tetragonal Mn₄Ga [I4/m] / RPA@PBEsol (remark: doubtful: it includes the strain energy of another functional's geometry) / energy of formation: 0.0 eV per atom
trigonal Ga₆NP₄As [P3m1] / HSE06 / volume: 19 Å³ per atom
tetragonal Hf₂Pt₂Co₂ZnGa [P4̄m2], +2.25% uniaxial strain along [110] / optB88-vdW / density of states within about 0.2 eV of the Fermi level: 0.596 states/eV per atom / spin polarisation near the Fermi level: -8.89 % / largest spin moment on one atom: 0.798 μB
monoclinic strontium peroxide [C2/c], +0.75% shear strain between [010] and [001] / HSE06 (remark: doubtful: the differences between the cells may be largely numerical noise or rounding) / mean electron mass: 0.91 electron masses